Computed values

Calculations on the hafnium-magnesium pair (Hf$_{\mathrm{In}}$–Mg$_{\mathrm{In}}$) in bixbyite diindium trioxide (charge +1, spin 1/2, on the In site with 6 O at a mean 2.18 Å and the In site with 6 O at a mean 2.19 Å, about C1 symmetry, nucleus: In with 5 O at 2.09 to 2.19 Å, 2.58 Å from the atom with the most spin) with DD-PBE0 on HSE06 geometries (remark: the isotropic part lacks core polarization) yield an isotropic ¹¹⁵In hyperfine coupling a of -210 MHz and an axial ¹¹⁵In hyperfine coupling b (A∥ = a + 2b) of 1.68 MHz.